DFT results

At the HSE06 level, YAlGeO5 (Pbam) shows a calculated min. direct gap of 5.915 eV.

At the M11 level, BaCaCdSb2 (Cmc21) ([100] axis strained uniaxially by +2%) shows a calculated min. direct gap of 5.335 eV.

At the HSE06 level, V2CoIrSi2 (P-4m2) (+1% uniaxial strain along [110]) shows a calculated min. direct gap of 1.301 eV, an energy relative to the unstrained structure of 0.968 meV/atom and a uniaxial stress (+ tensile, − compressive) of 2.228 GPa.

According to B3PW91, ordered Cd0.2Zn0.8Se0.6Te0.4 (Cm) has a calculated min. direct gap of 1.895 eV.